## bare Mo(110) slab, reaction [C4H9S]* + MoO2Cl2 → Cl* + [C4H9S]MoO2Cl* at a full inhibitor layer of butanethiol (bound by BuSH → C4H9S* + ½ H2; 5.9 per nm²), less one molecule per cell,, 1.54 nm² slab cell, gas phase at 10 Pa
transition-state theory on optB88-vdW//r2SCAN+rVV10 results
remark: not checked against measurements; from a constrained structure, not a true saddle; the adsorbed precursor is ionized, so this holds only at about one per cell; the top may be a constrained point on the way into the layer; the top of the way in, as none of the reaction's own was located; with estimated vibrations
log10 of the net rate per site in s⁻¹, ignoring competing reactions (250 °C): 0.2
log10 of the net rate per site in s⁻¹, ignoring competing reactions (400 °C): 0.0
log10 of the net rate per site in s⁻¹, ignoring competing reactions (550 °C): 0.0